1. Ba3Al2GeSi (Imm2): DFT (r2SCAN) (remark: metallic, and in good metals electrons carry most of the heat) bulk over shear modulus 1.61, longitudinal sound speed 3.99 km/s, transverse sound speed 2.33 km/s, mean sound speed 2.58 km/s, Debye temperature 243 K, minimum lattice thermal conductivity 0.48 W/(m K)
2. 3R-CuAlO2: DFT (r2SCAN) bulk over shear modulus 2.13, longitudinal sound speed 7.72 km/s, transverse sound speed 4.15 km/s, mean sound speed 4.63 km/s, Debye temperature 643 K, minimum lattice thermal conductivity 1.9 W/(m K)
3. RbNiBr3 (P63/mmc): r2SCAN+U+rVV10 bulk over shear modulus 3.49, longitudinal sound speed 2.55 km/s, transverse sound speed 1.16 km/s, mean sound speed 1.31 km/s, Debye temperature 128 K, minimum lattice thermal conductivity 0.29 W/(m K)
4. LaTiPd6 (P4/mmm, No. 123): DFT (r2SCAN) (remark: metallic, and in good metals electrons carry most of the heat) bulk over shear modulus 2.46, longitudinal sound speed 4.68 km/s, transverse sound speed 2.40 km/s, mean sound speed 2.69 km/s, Debye temperature 314 K, minimum lattice thermal conductivity 0.81 W/(m K)
5. YMg3Cu8 (R3m, No. 160): DFT (r2SCAN) (remark: metallic, and in good metals electrons carry most of the heat) bulk over shear modulus 2.73, longitudinal sound speed 4.91 km/s, transverse sound speed 2.44 km/s, mean sound speed 2.73 km/s, Debye temperature 332 K, minimum lattice thermal conductivity 0.91 W/(m K)
6. La2Mo2O7 (I4_1/a, No. 88): r2SCAN+U bulk over shear modulus 2.27, longitudinal sound speed 6.71 km/s, transverse sound speed 3.54 km/s, mean sound speed 3.95 km/s, Debye temperature 493 K, minimum lattice thermal conductivity 1.3 W/(m K)
7. Sc2MnFeGe2C (Cm, No. 8): DFT (r2SCAN) (remark: metallic, and in good metals electrons carry most of the heat) bulk over shear modulus 1.66, longitudinal sound speed 5.94 km/s, transverse sound speed 3.43 km/s, mean sound speed 3.81 km/s, Debye temperature 461 K, minimum lattice thermal conductivity 1.2 W/(m K)
8. Sr2Mg2Sb3 (C2/m): r2SCAN+rVV10 bulk over shear modulus 1.54, longitudinal sound speed 4.08 km/s, transverse sound speed 2.41 km/s, mean sound speed 2.67 km/s, Debye temperature 253 K, minimum lattice thermal conductivity 0.50 W/(m K)
9. Sr2Pd3Zn6 (P-62m, No. 189): DFT (r2SCAN) (remark: metallic, and in good metals electrons carry most of the heat) bulk over shear modulus 2.95, longitudinal sound speed 3.64 km/s, transverse sound speed 1.76 km/s, mean sound speed 1.97 km/s, Debye temperature 218 K, minimum lattice thermal conductivity 0.55 W/(m K)
10. SrLa4Al5 (P4/mmm): DFT (r2SCAN) (remark: metallic, and in good metals electrons carry most of the heat) bulk over shear modulus 1.69, longitudinal sound speed 4.23 km/s, transverse sound speed 2.43 km/s, mean sound speed 2.70 km/s, Debye temperature 264 K, minimum lattice thermal conductivity 0.54 W/(m K)
11. cubic perovskite KMnF3: r2SCAN+U bulk over shear modulus 2.20, longitudinal sound speed 5.73 km/s, transverse sound speed 3.05 km/s, mean sound speed 3.40 km/s, Debye temperature 413 K, minimum lattice thermal conductivity 1.1 W/(m K) [experimental value: longitudinal speed of sound 5.62 km/s (perovskite structure, polycrystal), transverse speed of sound 3.08 km/s (perovskite structure, polycrystal), Debye temperature 408.7 K (cubic perovskite, 298 K, from elastic constants, from room-temperature elastic constants, Hill average, ultrasonic pulse)]
12. Ca2YVO6 (P2_1/c, No. 14): DFT (r2SCAN) bulk over shear modulus 1.99, longitudinal sound speed 7.84 km/s, transverse sound speed 4.30 km/s, mean sound speed 4.79 km/s, Debye temperature 619 K, minimum lattice thermal conductivity 1.7 W/(m K)
13. Pd6AlSb2 (P-62m, No. 189): DFT (r2SCAN) (remark: metallic, and in good metals electrons carry most of the heat) bulk over shear modulus 3.72, longitudinal sound speed 4.38 km/s, transverse sound speed 1.95 km/s, mean sound speed 2.20 km/s, Debye temperature 257 K, minimum lattice thermal conductivity 0.71 W/(m K)
14. Ni6GeTe2 (I4mm, No. 107): DFT (r2SCAN) (remark: metallic, and in good metals electrons carry most of the heat) bulk over shear modulus 2.67, longitudinal sound speed 4.60 km/s, transverse sound speed 2.30 km/s, mean sound speed 2.58 km/s, Debye temperature 316 K, minimum lattice thermal conductivity 0.87 W/(m K)
15. Sc2AlCrO6 (R3, No. 146): r2SCAN+U bulk over shear modulus 1.96, longitudinal sound speed 8.86 km/s, transverse sound speed 4.88 km/s, mean sound speed 5.44 km/s, Debye temperature 747 K, minimum lattice thermal conductivity 2.2 W/(m K)
16. Li2BeGeSe4 (I-4, No. 82): DFT (r2SCAN) bulk over shear modulus 1.97, longitudinal sound speed 4.24 km/s, transverse sound speed 2.33 km/s, mean sound speed 2.60 km/s, Debye temperature 277 K, minimum lattice thermal conductivity 0.64 W/(m K)
17. C8H12MgN2O8 (P2_1/c, No. 14): r2SCAN+rVV10 bulk over shear modulus 1.82, longitudinal sound speed 5.56 km/s, transverse sound speed 3.13 km/s, mean sound speed 3.48 km/s, Debye temperature 517 K, minimum lattice thermal conductivity 1.6 W/(m K)
18. CaRu2SiC (Cmcm, No. 63): DFT (r2SCAN) (remark: metallic, and in good metals electrons carry most of the heat) bulk over shear modulus 2.68, longitudinal sound speed 6.37 km/s, transverse sound speed 3.18 km/s, mean sound speed 3.57 km/s, Debye temperature 430 K, minimum lattice thermal conductivity 1.2 W/(m K)
19. C16H22La2O14P4 (P-1, No. 2): r2SCAN+rVV10 bulk over shear modulus 2.26, longitudinal sound speed 4.75 km/s, transverse sound speed 2.51 km/s, mean sound speed 2.80 km/s, Debye temperature 386 K, minimum lattice thermal conductivity 1.2 W/(m K)
20. Ti6IrIn (Pm-3, No. 200): DFT (r2SCAN) (remark: metallic, and in good metals electrons carry most of the heat) bulk over shear modulus 3.98, longitudinal sound speed 4.98 km/s, transverse sound speed 2.16 km/s, mean sound speed 2.44 km/s, Debye temperature 284 K, minimum lattice thermal conductivity 0.79 W/(m K)
21. Zr6GeP2 (P-62m, No. 189): DFT (r2SCAN) (remark: metallic, and in good metals electrons carry most of the heat) bulk over shear modulus 1.78, longitudinal sound speed 6.09 km/s, transverse sound speed 3.45 km/s, mean sound speed 3.83 km/s, Debye temperature 426 K, minimum lattice thermal conductivity 1.0 W/(m K)
22. Ca2MgSb2 (Cmc2_1, No. 36): r2SCAN+rVV10 bulk over shear modulus 1.54, longitudinal sound speed 4.13 km/s, transverse sound speed 2.44 km/s, mean sound speed 2.70 km/s, Debye temperature 260 K, minimum lattice thermal conductivity 0.52 W/(m K)
23. MgAu2Zn (Fm-3m, No. 225): DFT (r2SCAN) (remark: metallic, and in good metals electrons carry most of the heat) bulk over shear modulus 4.30, longitudinal sound speed 3.46 km/s, transverse sound speed 1.46 km/s, mean sound speed 1.65 km/s, Debye temperature 193 K, minimum lattice thermal conductivity 0.55 W/(m K)
24. Rb4Tc6S13 (C2/c, No. 15): DFT (r2SCAN) bulk over shear modulus 2.37, longitudinal sound speed 3.37 km/s, transverse sound speed 1.75 km/s, mean sound speed 1.96 km/s, Debye temperature 200 K, minimum lattice thermal conductivity 0.45 W/(m K)